Ca-site vanadium in CaAl2O4 (monocalcium aluminate) [P2_1/m, No. 11] (on 1 of 4 sublattice sites) was studied in PBEsol, where its energy of substitution equals 4.71 eV.

Within HSE06, As-site Ge in MgBaAsH [P3m1, No. 156] (on 1 of 9 sublattice sites) (remark: doubtful: it includes the strain energy of another functional's geometry) is found to have an energy of substitution of 2.22 eV.

Within LAK, Cd-site Re in cadmium tin phosphide chalcopyrite (on 1 of 10 sublattice sites) (remark: doubtful: it includes the strain energy of another functional's geometry) is found to have an energy of substitution of 2.05 eV.

Zr-site Ru in t-zirconium dioxide (on 1 of 16 sublattice sites) was studied in vdW-DF-cx (remark: doubtful: it includes the strain energy of another functional's geometry), where its energy of substitution equals 9.43 eV.

Cu-site Pd in Cu2BeSiTe4 [I-42m, No. 121] (on 1 of 8 sublattice sites) was studied in r2SCAN, where its energy of substitution equals 0.25 eV.

Within GAM, Cd substituting for Ga in Cu2InGaSe4 [I-42m] (1 in 4) is found to have an energy of substitution of 0.63 eV.

Within r2SCAN, Ge substituting for Si (next to 1 Ir, 1 Si and 7 Y) in Y2IrSi2 [C2/m] (1 in 12) is found to have an energy of substitution of -0.12 eV.

Within r2SCAN+SOC, Ca-site Y in Cu4MgCa2Si3 [C222, No. 21] (on 1 of 6 sublattice sites) (remark: doubtful: it includes the strain energy of another functional's geometry) is found to have an energy of substitution of -0.88 eV.